formula  system  theory  remark  result
HfO2(001) (monoclinic, clean surface)  surface Hf atom (bonded to 5 O, and to 2 O of the adsorbate; 1.1 Å below the adsorbate-free surface's top heavy atom) beside reacted acetic acid (split into C2H3O (on Hf and O) and OH (on Hf)), coverage 0.95 per nm²  PBEsol ΔSCF on r²SCAN+rVV10 geometries  its lab check passed, but had no case like this; the surface is metastable, as it has a lower form; other products may be lower; less sure for a transition metal in a compound  ΔBE(Hf 4f7/2) vs. the substrate peak 0.15 eV
wurtzite ZnO  oxygen-site carbon (C(O)), charge -1, spin 1/2, about C1 symmetry, nucleus: Zn with 1 C at 1.95 Å and 3 O at 1.98 to 2.04 Å, 1.95 Å from the atom with the most spin  r²SCAN on HSE06 geometries  -  quadrupole coupling constant of ⁶⁷Zn -19.5 MHz; Voronoi spin population of the atom 0.043 electrons
amorphous ternary oxide containing indium and zinc in a mole ratio of 1 to 1  O atom (bonded to 2 In and 2 Zn; 2.47 Å from the defect) (the higher in coupling of 2 such) at interstitial H (charge -1; as H on metal; nearest metals Zn at 1.7 Å, Zn at 1.8 Å, In at 2.8 Å, Zn at 2.9 Å and Zn at 3.1 Å)  HSE06 on r²SCAN geometries  such values missed their lab check; a learned potential made the glass; usually not the lowest form at this charge  nuclear quadrupole coupling constant C_Q of ¹⁷O 3.80 MHz
COOH adsorbed on Co/Si-terminated CoSi2(110)  -  rev-vdW-DF2  -  shortest O–Si bond length between adsorbate and surface 1.80 Å; shortest C–Co bond length between adsorbate and surface 1.86 Å; shortest C–Si bond length between adsorbate and surface 2.37 Å; d_max(O-C) within the adsorbate 1.33 Å; d_O–H of the adsorbed species 0.98 Å
cation-codoped polar orthorhombic HfO2 containing Y (6.25% of cation sites) and Nb (6.25% of cation sites)  (001) film at +2% biaxial strain, one quasi-random Hf28Y2Nb2O64 cell  LDA  not checked against measurements  lattice parameter a 5.293 Å; b-axis lattice parameter 5.089 Å; c-axis lattice parameter 4.945 Å
single Al atom inserted into an amorphous SiCN:H network with 21 at.% H  charge +3, mean over cells' lowest sites  r2SCAN  the glass is a bond-switching model; the guest binds to a flaw of the glass in some cells  q_Bader(Al) 2.44 e; total spin magnetic moment 0 μ_B
one Cu atom on a free-standing pristine HfSe2 monolayer with the octahedral 1T structure  where it lands  r²SCAN+rVV10  -  q_Bader(Cu) 0.27 e; minimum Cu–Se separation 2.31 Å; minimum Cu–Hf separation 2.87 Å
the gas-phase protolysis NbCl5 + HN(CH3)2 → Nb(N(CH3)2)Cl4 + HCl  -  r²SCAN-D4//ωB97X-D3(BJ)  the same calculation in ωB97M-V missed its lab check on transition metals' reaction enthalpies  enthalpy change from reactants to products at 298 K -0.4 kJ mol⁻¹